DFT results

Formula & Method & ¹³C hyperfine dipole–dipole term b at the C1 position [MHz] \\
\hline
NV⁻ defect with Sn(side) and Sn(back) in 3C-SiC strained by (+2, +2, 0)% & r2SCAN hyperfine tensor & 18.7 \\